Simulation summary

Task: estimate the DFT (r2SCAN) result for Rb2BaHgF6 (space group P21).
Answer: decomposition energy (negative if stable) 39 meV atom⁻¹